Computed values

Formula	Case	Theory	Remark	Result
monoclinic HfO2(001) between TaN(001) electrodes	Ta atom (bonded to 5 N at 2.08 to 2.75 Å and 1 Cl at 2.48 Å; bonded to the added Cl; in the electrode's outer plane) at Cl on O's site (2.2 Å into the monoclinic HfO2(001) from the electrode's outer plane) in a stack	LAK ΔSCF on r2SCAN geometries	atoms' shifts narrowly missed their lab check; one small model of the interface; the stack has a lower, rebuilt form	Ta 4f binding-energy shift from gaseous TaF5 (Fermi-level reference for the solid, vacuum-level reference for the gas) -11.60 eV; ΔE_B(Ta 4f) relative to the electrode-interior average without the defect 0.27 eV
amorphous SiO2 between TaN(001) electrodes with 4.0 more O per nm²	Ta atom (bonded to 2 O at 1.93 to 2.30 Å and 4 N at 2.13 to 2.31 Å; bonded to the added O; in the electrode's outer plane) at O on N's site (in the electrode's outer plane) in a stack	PBEsol ΔSCF on r2SCAN geometries	atoms' shifts narrowly missed their lab check; one small model of the interface	Ta 4f binding-energy shift from gaseous TaF5 (Fermi-level reference for the solid, vacuum-level reference for the gas) -10.85 eV; ΔE_B(Ta 4f) relative to the electrode-interior average without the defect 0.50 eV; initial-state Ta 4f CLS vs. the mean electrode-interior line without the defect 0.51 eV; ΔE_B(Ta 4f), final-state component, with zero at the mean line inside the electrode of the defect-free stack -0.01 eV